BeCuGaSe3 (space group P1), Cm order with 71% unlike pairs by M08-HX → computed band gap 4.60 eV
AuCu2Al3 (space group P4/mmm) by DFT-PBEsol → computed band gap 0.00 eV
trigonal Al5 Ga1 P6 (space group P31m, no. 157), uniaxially strained by +0.5% along [11-20] by HSE06@PBE → computed band gap 2.45 eV
trigonal Nb1 S2 Se2 V1 (space group P-3m1, no. 164), spins antiparallel between neighbouring (0001) planes by rVV10+SOC → computed band gap 0.00 eV